Simulation summary

Calculations on PaCr2Na3S6 (#12) with r2SCAN yield an unsigned on-site spin magnetic moment (Cr, w/ SOC) of 3.36 μB, an unsigned on-site spin magnetic moment (Pa, w/ SOC) of 0.52 μB and a net spin moment with SOC of 7.94 μB per formula unit.